The (001) surface of MnP-type NiSi [Pnma] (11.0 Å film) was studied in r2SCAN+rVV10, where its work function φ equals 4.56 eV. When NiSi (Pnma) is measured, the work function is 4.82 eV.
Within GGA-PBEsol, the (100) surface plane of Ti2Ag3 [P4/nmm, no. 129] (8.3 Å thick film) (remark: doubtful) is found to have a work function φ of 3.98 eV.
The (100) surface plane of RuAl2 [Fddd, no. 70] (10.6 Å thick film) was studied in r2SCAN meta-GGA, where its work function φ equals 4.61 eV.
Within TM, the (010) surface plane of La2PtSi2 [C2/m, no. 12] (6.4 Å thick film) is found to have a work function φ of 3.42 eV.
The (001) surface plane of V3Ru [Cmcm, no. 63] (6.3 Å thick film) was studied in r2SCAN+SOC, where its work function φ equals 4.74 eV.
Within GGA-PBEsol, the (001) surface plane of Sr2IrN2 [I4/mmm, no. 139] (18.6 Å thick film) is found to have a work function φ of 1.77 eV.
Within GGA-PBEsol, the (10-10) surface plane of Mg2Lu Laves phase (15.4 Å thick film) is found to have a work function φ of 3.48 eV.
Within HISS, the (010) surface plane of TiCoNi2Al2 [Cmmm, no. 65] (12.4 Å thick film) is found to have a work function φ of 5.05 eV.
Within r2SCAN+D3(BJ), a Cl substitutional on Te (3-fold site) in a sheet of As2Te3 (16.7% Cl doping) (remark: doubtful) is found to have a work function φ of 5.02 eV.
The (11-20) surface of V4GeSiN2 [P-6m2] (4.4 Å film) was studied in r2SCAN meta-GGA, where its work function φ equals 4.03 eV.
A (10-10)-oriented film of Y3RhGa3Sn2 (thickness ≈ 12 Å, indices referred to the ordered cell, Si substituted for the outermost Sn) was studied in HSE06 hybrid DFT, where its work function φ equals 3.15 eV.
The (11-20) surface plane of Zr4CN3 [P-3m1, no. 164] (8.0 Å thick film) was studied in HSE06 hybrid DFT, where its work function φ equals 3.59 eV.
The (11-20) surface plane of CoAg3Al3 [R3m, no. 160] (7.1 Å thick film) was studied in GGA-PBEsol, where its work function φ equals 4.33 eV.
The (110) surface plane of Heusler TiPd2Sn [Fm-3m, no. 225] (9.0 Å thick film) was studied in HSE06 hybrid DFT, where its work function φ equals 4.37 eV.
Within vdW-DF3-opt2, the (110) surface plane of Y3PdAg2 [P4/mmm, no. 123] (7.5 Å thick film) is found to have a work function φ of 3.51 eV.
Within HSE06 hybrid DFT, the (0001) surface of 9R Li [R-3m] (14.9 Å film) is found to have a work function φ of 3.22 eV. Experimentally, Li (bcc, Im-3m) has a work function of 2.93 eV (298 K).